Calculations on V_In near the In0.5Ga0.5As/InP(001) interface, with the In0.5Ga0.5As pseudomorphic (2.2 Å into the In0.5Ga0.5As from interface 1, at a site bonded to 4 As) with TASK (remark: one site in one model; a nearby site is lower; a lower state of another sort isn't counted; the defect moves or rebonds away from this site; the same calculation in HSE06 missed its lab check) yield a thermodynamic charge-state transition energy (+1/-3) from the valence band top of In0.5Ga0.5As of 0.42 eV. With HISS, we obtain for As on Ga's site with added H near the interface of Al2O3 on cation-terminated In0.5Ga0.5As(001) (3.1 Å into the In0.5Ga0.5As from interface 1, the upper cation-terminated (001) face of In0.5Ga0.5As against Al2O3) (remark: one site in one model; one charge is only metastable; its depth differs with its charge; the same calculation in HSE06 missed its lab check) a thermodynamic charge-state transition energy (0/-1) from the valence band top of In0.5Ga0.5As of 0.91 eV.